{"compound": "Mg2CdZn3O6", "space_group": "P3m1", "system": "-2.4% biaxial strain in the (11-20) plane", "method": "PET-OMat-S (machine-learned potential)", "energy relative to the unstrained cell [meV/atom]": 10.89, "mean in-plane stress, positive in tension [GPa]": -6.978}